Calculated properties

r2SCAN+U predicts that KUCl6 (C2) has a minimum U–Cl interatomic distance of 2.53 Å and a minimum K–Cl interatomic distance of 3.12 Å.

r2SCAN meta-GGA predicts that Mg2Rh3Sb2 (R3m) has a minimum Mg–Rh interatomic distance of 2.63 Å and a minimum Rh–Sb interatomic distance of 2.65 Å.

r2SCAN meta-GGA gives orthorhombic PtRhW2 (Pmm2, orthorhombic) a minimum W–Rh interatomic distance of 2.73 Å and a minimum W–Pt interatomic distance of 2.74 Å.

r2SCAN meta-GGA predicts that ReTcO6 (Fm-3m) has a minimum Re–O interatomic distance of 1.86 Å and a minimum Tc–O interatomic distance of 1.88 Å.

r2SCAN meta-GGA gives tetragonal AgCaGa3 (I4mm, tetragonal) a minimum Ag–Ga interatomic distance of 2.55 Å, a nearest-neighbour Ga–Ga distance of 2.61 Å and a minimum Ca–Ga interatomic distance of 3.18 Å.

r2SCAN meta-GGA gives PdAu14Sn (Amm2) a nearest-neighbour Au–Au distance of 2.84 Å and a minimum Pd–Sn interatomic distance of 2.86 Å.

r2SCAN+rVV10 gives orthorhombic Au3Bi2Sb (Cmcm, orthorhombic) a nearest-neighbour Au–Au distance of 2.78 Å, a minimum Au–Sb interatomic distance of 2.86 Å and a minimum Au–Bi interatomic distance of 2.99 Å.

r2SCAN meta-GGA predicts that tetragonal Mg2O8SrV2 (I4_1cd, tetragonal) has a minimum V–O interatomic distance of 1.68 Å, a minimum Mg–O interatomic distance of 2.03 Å and a minimum Sr–O interatomic distance of 2.62 Å.

r2SCAN+rVV10 predicts that trigonal BrIrSe (P3m1, trigonal) has a minimum Ir–Se interatomic distance of 2.43 Å and a minimum Ir–Br interatomic distance of 2.63 Å.

r2SCAN meta-GGA gives monoclinic CuF12K2Rh3 (C2/m, monoclinic) a minimum Cu–F interatomic distance of 1.97 Å, a minimum Rh–F interatomic distance of 1.98 Å and a minimum K–F interatomic distance of 2.66 Å.

r2SCAN+rVV10 gives Pb2Cu3Cl8 (C2/m) a minimum Cu–Cl interatomic distance of 2.37 Å and a minimum Pb–Cl interatomic distance of 2.84 Å.

r2SCAN meta-GGA gives hexagonal As7V12 (P-6, hexagonal) a minimum V–As interatomic distance of 2.44 Å.

r2SCAN+rVV10 gives orthorhombic Cl6Te6Zr (Pbcm, orthorhombic) a minimum Zr–Cl interatomic distance of 2.44 Å and a nearest-neighbour Te–Te distance of 2.72 Å.

r2SCAN+rVV10 predicts that tetragonal CaIn2Te4 (I422, tetragonal) has a minimum In–Te interatomic distance of 2.81 Å and a minimum Ca–Te interatomic distance of 3.46 Å.

r2SCAN meta-GGA predicts that tetragonal Ba2Ge4PdZn3 (P-4m2, tetragonal) has a minimum Pd–Ge interatomic distance of 2.59 Å, a minimum Zn–Ge interatomic distance of 2.59 Å and a minimum Ba–Zn interatomic distance of 3.45 Å.

r2SCAN+rVV10 predicts that triclinic C14H11N2NdO11 (P-1, triclinic) has a minimum H–O interatomic distance of 0.97 Å, a minimum H–C interatomic distance of 1.08 Å, a minimum C–O interatomic distance of 1.22 Å, a minimum N–C interatomic distance of 1.33 Å, a nearest-neighbour C–C distance of 1.38 Å and a minimum Nd–O interatomic distance of 2.42 Å.

r2SCAN+rVV10 gives rhombohedral ordered SnSe0.5S0.5 (R-3m, rhombohedral) a minimum Sn–S interatomic distance of 2.90 Å and a minimum Sn–Se interatomic distance of 2.98 Å.

r2SCAN meta-GGA gives ScNi (Cmcm) a nearest-neighbour Ni–Ni distance of 2.52 Å and a minimum Sc–Ni interatomic distance of 2.63 Å.

r2SCAN meta-GGA gives rhombohedral C2CsInO6 (R-3, rhombohedral) a minimum C–O interatomic distance of 1.29 Å, a minimum In–O interatomic distance of 2.16 Å and a minimum Cs–O interatomic distance of 3.05 Å.

r2SCAN meta-GGA gives tetragonal Cu3Pt4Rh (I4/mmm, tetragonal) a minimum Pt–Cu interatomic distance of 2.66 Å and a minimum Rh–Pt interatomic distance of 2.69 Å.

r2SCAN meta-GGA predicts that La5Mg4In4 (I4/m) has a minimum Mg–In interatomic distance of 2.94 Å and a minimum La–In interatomic distance of 3.37 Å.

r2SCAN meta-GGA gives orthorhombic B3Mo3Ni (Cmcm, orthorhombic) a nearest-neighbour B–B distance of 1.86 Å, a minimum Ni–B interatomic distance of 2.08 Å and a minimum Mo–B interatomic distance of 2.30 Å.

r2SCAN+rVV10 predicts that monoclinic C2H5Cl5GaP5 (P2_1/c, monoclinic) has a minimum C–H interatomic distance of 1.09 Å, a minimum C–P interatomic distance of 1.80 Å, a minimum P–Cl interatomic distance of 2.03 Å, a nearest-neighbour P–P distance of 2.16 Å and a minimum Ga–Cl interatomic distance of 2.18 Å.

r2SCAN meta-GGA predicts that tetragonal CuMnSe2 (P-4m2, tetragonal) has a minimum Cu–Se interatomic distance of 2.39 Å and a minimum Mn–Se interatomic distance of 2.48 Å.